Calculations on the gas-phase ion-pair formation e⁻ + GeH2F → GeHF⁺ + H⁻ + e⁻ with B2GP-PLYP-D3(BJ)//ωB97X-D3(BJ) (remark: not checked against measurements) yield a thermochemical threshold energy at 0 K of 10.98 eV.

Calculations on the reaction Ti(N(CH3)2)2(Cp)* → Ti(N(CH3)2)2* + (Cp)* on Al-terminated Al3Ti(110) with harmonic transition-state theory on RPBE//rev-vdW-DF2 (remark: the saddle has no imaginary mode on a rigid slab; a much lower path may exist; DFT didn't follow the whole path) yield a log10 of the forward rate constant in s⁻¹ (200 °C) of -1.8, a log10 of the forward rate constant in s⁻¹ (300 °C) of 1.0, a log10 of the forward rate constant in s⁻¹ (400 °C) of 3.0 and a log10 of the backward rate constant in s⁻¹ (300 °C, per site at unit coverages) of -1.3.

Calculations on a free pair of neutral cesium and lanthanum atoms (lowest state found, classical two-body scattering using the repulsive portion of V(R), COM collision energy) with scalar-relativistic LDA (remark: not checked against measurements) yield a momentum-transfer cross section (at 100 eV) of 6.74 Å², a momentum-transfer cross section (at 300 eV) of 4.07 Å², a momentum-transfer cross section (at 1000 eV) of 2.17 Å² and a momentum-transfer cross section (at 3000 eV) of 1.14 Å².

With RPBE, we obtain for O at the coincidence interface of Rh(111) with TiN(001) (one solute atom per 1.00 nm², matched at 16:11 surface cells, rotated by 4.3°, TiN strained by 2.4% and -0.8%) (remark: the same calculation in r2SCAN missed its lab check; an idealized interface, with no sites tried inside the TiN) a Rice-Wang change in the work of separation per solute atom (negative if embrittling) (solute on the Rh fracture surface) of -1.30 eV.

Calculations on an O atom (neighbours Zn at 1.89 Å (which has 3 O), Ga at 1.93 Å (4 O), Zn at 2.02 Å (4 O), Zn at 2.31 Å (5 O); 2.36 Å from the defect) at an O vacancy (charge +1; the missing O was bonded to 1 Ga and 2 Zn; nearest metals Ga at 1.8 Å, Zn at 2.1 Å, Zn at 2.3 Å, Zn at 3.2 Å and Ga at 3.4 Å) in gallium zinc oxide (amorphous, 1 Ga per 2 Zn) with LAK on r2SCAN geometries (remark: a learned potential made the glass; it may ionize in a larger cell; this form is never the stable one in HSE06) yield a net s spin on the atom (in its PAW sphere) of 0.012 electrons and a net p spin on the atom (in its PAW sphere) of 0.058 electrons.

With rev-vdW-DF2, we obtain for AlCpI adsorbed on Al/Ir-terminated IrAl(110) a Al-I bond length within the adsorbate of 2.53 Å.

Calculations on cation-deficient wurtzite Al<sub>0.67</sub>Sc<sub>0.33</sub>N with 2.08% of cation sites vacant to compensate O on 6.25% of anion sites (σ = 0, single SQS configuration, Al<sub>31</sub>Sc<sub>16</sub>N<sub>45</sub>O<sub>3</sub>) with HSE06 hybrid DFT (remark: the same calculation in r2SCAN+rVV10 missed its lab check) yield an optical permittivity perpendicular to c of 4.61 and an optical permittivity along c of 4.77.

With ωB97M(2)//PBE0-D3(BJ), we obtain for the gas-phase reaction Cu(iPr-amd)2 + H2O → Cu(OH)(iPr-amd) + HiPr-amd (iPr-amd: N,N'-diisopropylacetamidinato) (remark: not checked against measurements) a reaction enthalpy at 298 K of 47.5 kJ/mol.

With DFT (PBEsol), we obtain for a kink site on a step edge running along [1-11] on the (110) face of Mo (Im-3m, no. 229) (unreconstructed, from vicinal (17 14 -5) and (15 10 -3) surfaces, kink spacings 11.7 and 9.9 Å, terrace widths 9.1 and 8.7 Å, averaged over the two kink types) (remark: the same calculation in r2SCAN+rVV10 missed its lab check) a kink formation energy of 308 meV, a mean distance between thermal kinks (estimated at 25 °C for independent kinks) of 21000 nm, a mean distance between thermal kinks (estimated at 200 °C for independent kinks) of 260 nm and a mean distance between thermal kinks (estimated at 400 °C for independent kinks) of 27 nm.

Calculations on Al(CH3)3 on Si(111) with every top-layer Si atom capped by one H (intact molecule, surface coverage 0.87 nm^-2) with r2SCAN+rVV10 yield a net Bader charge on the adsorbate of 0.00 e and a vacuum level shift on adsorption of 0.28 eV.

Calculations on Pt<sub>5</sub>TlP (P4/mmm, no. 123) (r2SCAN lattice parameters and atomic positions) with r2SCAN + spin-orbit coupling + Boltzmann transport with a constant mean free path (remark: the same calculation in r2SCAN missed its lab check; a component's sign depends on the scattering that is assumed) yield an ordinary weak-field Hall coefficient at 295 K (negative if electron-like) (field along a) of -1.60 ×10⁻¹⁰ m³/C, an ordinary weak-field Hall coefficient at 295 K (negative if electron-like) (field along c) of 19.8 ×10⁻¹⁰ m³/C and an ordinary weak-field Hall coefficient at 295 K (negative if electron-like) (averaged over directions) of 5.52 ×10⁻¹⁰ m³/C.

Calculations on Au on Al's site in InAl7N8 (Cm) (an ordered alloy, on the 4b site with 4 N neighbours at a mean 1.90 Å) with HSE06 hybrid DFT (remark: spin-orbit coupling matters here, and is left out; less sure for a partly filled d or f shell; a lower state may be missing; the host's gap may be too narrow) yield a transition level above valence band (+1/0) of 0.91 eV, a transition level below conduction band (+1/0) of 3.64 eV, a transition level above valence band (0/-1) of 1.71 eV and a transition level below conduction band (0/-1) of 2.84 eV.

Calculations on the aqueous acid–base equilibrium [Zn(C<sub>4</sub>H<sub>4</sub>O<sub>6</sub>)(H<sub>2</sub>O)<sub>5</sub>] ⇌ H⁺ + [Zn(C<sub>4</sub>H<sub>4</sub>O<sub>6</sub>)(OH)(H<sub>2</sub>O)<sub>4</sub>]⁻ (ligand, in any protonation state: L-tartrate) with ωB97M-V/SMD//B3LYP-D4 with 12 explicit outer waters (remark: this method missed its lab check; the method's mean absolute error on like measurements is 1.6 log units) yield a pKa at 25 °C of 12.7 and a standard Gibbs energy of reaction at 25 °C of 72.5 kJ/mol.

Calculations on a single N-for-O substitution in a low-density model of amorphous InGaZnO<sub>4</sub> at 5.24 g/cm³ (on O site, pre-defect bond distances to Ga/In/In = 1.87/2.11/2.15 Å) with DD-PBE0 (remark: a learned potential made the glass; not checked against measurements, and a related check on crystals missed; a single hole may be bound too weakly; one site in one model) yield an effective correlation energy U of -0.34 eV.

Calculations on an O atom (bonded to 3 Ga; to 2 Ga and 1 Zn without the defect; 4.00 Å from the defect) at an O vacancy holding one H (charge +1; as H on metal; the missing O was bonded to 2 Ga and 1 Zn; nearest metals Ga at 1.8 Å, Zn at 2.2 Å, Ga at 2.8 Å, Ga at 3.1 Å and Ga at 3.3 Å) in gallium zinc oxide (amorphous, 2 Ga per 1 Zn) with LAK on r2SCAN geometries (remark: such values missed their lab check; a learned potential made the glass) yield a quadrupole coupling C_Q of ¹⁷O of 4.14 MHz.

With r2SCAN+rVV10, we obtain for atomic S adsorbed on hydroxylated monoclinic HfO2(-111), with 2.3 terminal OH and 2.3 bridging OH per nm² (surface concentration 0.76E14 cm-2) (remark: a bond of the surface opens) a shortest bond from adsorbate S to surface Hf of 2.59 Å and a shortest bond from adsorbate S to surface O of 1.73 Å.

With transition-state theory on optB88-vdW//r2SCAN+rVV10, we obtain for W(CO)6 adsorbed on clean (110) facet of W (simulation cell cross-section 1.13 nm²) (remark: not checked against measurements; the adsorbed molecule has a nearly broken bond) a Arrhenius activation energy of molecular desorption (250 °C) of 4.46 eV, a log10 of the rate constant of molecular desorption in s⁻¹ (150 °C) of -33.3, a log10 of the rate constant of molecular desorption in s⁻¹ (250 °C) of -23.1, a log10 of the rate constant of molecular desorption in s⁻¹ (350 °C) of -16.2 and a log10 of the rate constant of molecular desorption in s⁻¹ (450 °C) of -11.3.

With rev-vdW-DF2//r2SCAN+rVV10, we obtain for the removal of one surface atom as CuO(g) on initially bare Cu(111), after adsorbing 1.5 O per nm² (0.66 nm² cell) (remark: not checked against measurements; an upper bound) a removal energy (at the easiest site found, with any ligands taken from the surface) of 5.65 eV.

With RPBE on rescaled r2SCAN geometries, we obtain for interstitial S in TiAl (P4/mmm) (most stable site, S next to 4 Ti and 2 Al, S taken from S2 gas) (remark: not checked against measurements; run without spin, though r2SCAN would give the crystal moments) a solution energy (without zero-point energy) of 0.07 eV and a solution energy (with zero-point energy from r2SCAN) of 0.13 eV.

Calculations on Ta(NH<sub>2</sub>)Cl<sub>2</sub>* dissociation into TaCl<sub>2</sub>* + NH<sub>2</sub>* on the nitrogen-terminated (10-11) surface of ε-TaN with r2SCAN+rVV10//rev-vdW-DF2 (remark: this method puts whole depositions too far uphill) yield a reaction energy (each species adsorbed separately) of -0.31 eV.

Calculations on interstitial H in amorphous In-Ga-Zn oxide (In:Ga:Zn = 2:1:1) (171-atom sample no. 6) with HSE06 hybrid DFT (remark: a learned potential made the glass; the activation energy is too high, to judge by measurements) yield a long-range migration barrier from the deepest site (charge +1) of 1.27 eV.

With HSE06 hybrid DFT, we obtain for F interstitial in amorphous In-Ga-O (In:Ga = 1:5) (averaged across sites, E<sub>F</sub> at the CBM, relative to half the F<sub>2</sub> energy) (remark: a learned potential made the glass; not checked against measurements) a formation energy (charge -1) of -3.31 eV.

Calculations on the gas-phase dissociative electron attachment e⁻ + MoCp(CO)2 → Mo(CO)2⁻ + Cp with ωB97M-V//ωB97X-D3(BJ) (remark: not checked against measurements) yield a thermochemical threshold energy at 0 K of 3.39 eV.

With r2SCAN on r2SCAN+rVV10 geometries, we obtain for a C atom (bonded to 3 H and N; one of 2 alike) of intact adsorbed SiMe3(NMe2) on pristine MgO(100) (areal coverage of 0.71 per square nanometer) a Bader charge of C (ground state) of 0.31 e, a Bader charge of C (with the core hole, counting its charge) of -0.79 e and an adsorbate's gain of Bader electrons with the core hole (which overstates the charge transfer) of 0.11.

With optB88-vdW//rev-vdW-DF2, we obtain for the decomposition of chemisorbed or physisorbed AlClI<sub>2</sub> to surface-bound AlI<sub>2</sub> and Cl on Al/Sc-terminated Al<sub>3</sub>Sc(111) (remark: the same calculation in rev-vdW-DF2 missed its lab check) an activation barrier from the adsorbed reactant of 0.30 eV and an energy of the transition state relative to the gas-phase reactant of -2.05 eV.

With transition-state theory on r2SCAN+rVV10, we obtain for the reaction Ru(PhEt)(Et-chd) → Ru(PhEt)* + Et-chd (Ru(PhEt)(Et-chd) = (1-ethyl-1,4-cyclohexadiene)(ethylbenzene)ruthenium) at a full inhibitor layer of butylphosphonic acid (bound by BuPO3H2 + OH* → PC4H10O3* + H2O; 3.4 per nm²) on amorphous SiO<sub>2</sub> with 4.1 OH/nm² (supercell area 1.45 nm², p<sub>gas</sub> = 10 Pa) (remark: not checked against measurements; a spectator ligand has slipped on or left its metal; from a constrained structure, not a true saddle; one patch of a glass that a learned potential made; the constraint may raise the top; the slab has a lower form; the true top may be higher; with estimated vibrations) a log10 of the net rate per site in s⁻¹, ignoring competing reactions (150 °C) of -43.1, a log10 of the net rate per site in s⁻¹, ignoring competing reactions (250 °C) of -35.3 and a log10 of the net rate per site in s⁻¹, ignoring competing reactions (350 °C) of -30.0.

Calculations on the ligand transfer F* + NbCl5 → Cl* + NbFCl4, which hands Cl to a top Al atom (originally bonded to 3 O and 3 F) on α-Al<sub>2</sub>O<sub>3</sub>(0001) slab with a fluorinated surface holding 15.3 F per nm² (1.37 nm^2 surface supercell) with HSE06-D3(BJ)//r2SCAN+rVV10 (remark: not checked against measurements) yield an adsorption energy before reaction (negative if bound) of -0.55 eV and a reaction energy (from the separated reactants to the separated products, in the surface's lowest form found) of 0.81 eV.

Calculations on the silylation channel of the gas-phase SiH<sub>2</sub>Cl<sub>2</sub> + SiH<sub>4</sub> reaction leading to SiH<sub>3</sub>SiH<sub>2</sub>Cl + HCl with transition-state theory with Eckart tunneling on r2SCAN-D4//ωB97X-D3(BJ) (remark: not checked against measurements) yield a log10 of the rate constant in cm³ molecule⁻¹ s⁻¹ (100 °C, high-pressure limit) of -42.2, a log10 of the rate constant in cm³ molecule⁻¹ s⁻¹ (200 °C, high-pressure limit) of -36.0, a log10 of the rate constant in cm³ molecule⁻¹ s⁻¹ (300 °C, high-pressure limit) of -31.8 and a log10 of the rate constant in cm³ molecule⁻¹ s⁻¹ (400 °C, high-pressure limit) of -28.8.

With harmonic transition-state theory on RPBE//rev-vdW-DF2, we obtain for MoO<sub>2</sub>Cl<sub>2</sub>* → MoO<sub>2</sub>Cl* + Cl* on the Mo/Si-terminated (110) surface of tetragonal MoSi<sub>2</sub> (remark: it probably has a faster way to split) a log10 of the forward rate constant in s⁻¹ (200 °C) of 10.5, a log10 of the forward rate constant in s⁻¹ (300 °C) of 10.9, a log10 of the forward rate constant in s⁻¹ (400 °C) of 11.3, a log10 of the backward rate constant in s⁻¹ (300 °C, per site at unit coverages) of 9.0 and a log10 of the reaction probability per collision from the gas (300 °C) of 0.0.

With DFT (PBEsol), we obtain for polar orthorhombic (Pca21) ZrO2 with Ce on 6.25% of the cation sites (clamped to the polar phase's (111) plane at +2% biaxial strain, in its own lowest orientation, one quasi-random Zr30Ce2O64 cell) (remark: not checked against measurements) an energy relative to the polar Pca21 film of 0.0 meV per formula unit.

Calculations on Ge diffusion by exchange with a vacancy in TaC (Fm-3m, no. 225) (at a C lattice site with a paired C vacancy, rich limits bounded by the pure elements or by spontaneously forming vacancies, no competing compounds included) with RPBE on r2SCAN geometries (remark: the same calculation in r2SCAN missed its lab check; diffusion in real samples may be far faster) yield an activation energy of diffusion with equilibrium vacancies (Ta-rich) of 3.47 eV and an activation energy of diffusion with equilibrium vacancies (C-rich) of 3.88 eV.

Calculations on w-AlN:Sc with Sc at 8.33% of cation sites ((0001) film, +2% biaxial strain, Al<sub>44</sub>Sc<sub>4</sub>N<sub>48</sub> SQS cell, homogeneous polarization switching via the h-BN-like structure) with r2SCAN+rVV10 (remark: this method missed its lab check; real films switch at far lower fields) yield an intrinsic coercive field from the path's steepest slope (forward) of 25.4 MV/cm and an intrinsic coercive field from the path's steepest slope (backward) of 25.5 MV/cm.